{"compound": "reaction RhCl(CO)₂* + Al* → Rh(CO)₂* + AlCl* on the Rh(111) surface", "method": "harmonic transition-state theory on r2SCAN+rVV10//rev-vdW-DF2", "remark": "the same calculation in rev-vdW-DF2 missed its lab check on barriers; a ligand is bound by another atom than usual; the saddle is only one stage's, and another may be higher; DFT didn't follow the whole path; the slab's lower magnetic state isn't used", "log10(k_rev/s⁻¹) at 300 °C, per site at unit coverages": 2.7}
{"compound": "reaction Ru(PhEt)(chd)* → Ru(PhEt)* + chd* on Ru(10-11)", "system": "PhEt: ethylbenzene, chd: 1,3-cyclohexadiene", "method": "harmonic transition-state theory on rev-vdW-DF2", "remark": "this method missed its lab check on barriers; only an estimate, as no saddle converged", "log10(k_rev/s⁻¹) at 300 °C, per site at unit coverages": -32.9, "log10 of the reactive uptake coefficient per gas-surface collision at T = 300 °C": -6.4}
{"compound": "N₂H₄(ads) → NH₂NH(ads) + H(ads) on Ir(111) at a Cl precoverage of 7.8 nm⁻²", "system": "simulation cell of 1.03 nm² in the surface plane", "method": "harmonic transition-state theory on r2SCAN+rVV10//rev-vdW-DF2", "remark": "the same calculation in rev-vdW-DF2 missed its lab check on clean surfaces' barriers; the barrier may be too high, as the path starts above the reactants' lowest state; the layer rearranges into a higher form than its reference, and a lower one may exist; the search may have missed a lower arrangement of the layer", "log10(k_rev/s⁻¹) at 300 °C, per site at unit coverages": 6.1}
{"compound": "the reaction Al(CH3)3* → Al(CH3)2* + CH3* on Al-terminated θ-CuAl2(001) precovered with 2.2 hfac per nm²", "system": "1.83 nm² cell, hfac: hexafluoroacetylacetonate", "method": "harmonic transition-state theory on RPBE//rev-vdW-DF2", "remark": "the layer rearranges into a lower form than its reference; the surface itself rearranges; the layer has a lower arrangement that the search missed; counts from the reactant's rearranged layer; the search may have missed a lower arrangement of the layer", "log10(k_rev/s⁻¹) at 300 °C, per site at unit coverages": 2.8}
{"compound": "the reaction Mo(C6H6)* + O* → Mo* + cyclo[CH(O)CHCHCHCHCH]* on Mo(321)", "method": "harmonic transition-state theory on rev-vdW-DF2", "remark": "this method missed its lab check on barriers; the barrier may be far too high, as the path may not begin at the reactant's lowest pose; the path's real top is probably higher; only an estimate, as no saddle converged", "log10(k_rev/s⁻¹) at 300 °C, per site at unit coverages": 6.3}
{"compound": "Si₃H₈* ⟶ SiH₃SiH₂* + SiH₃* on Ni/Si-terminated NiSi(111) with a PF₃ areal density of 2.6 per nm²", "system": "simulation cell of 1.16 nm² in the surface plane", "method": "harmonic transition-state theory on RPBE//rev-vdW-DF2", "remark": "the layer rearranges into a higher form than its reference, and a lower one may exist; a lower path, on which other bonds change too, may exist", "log10(k_rev/s⁻¹) at 300 °C, per site at unit coverages": -9.9, "common logarithm of the reaction probability per surface collision from the gas phase at 300 °C, layer blocking not included": -25.6}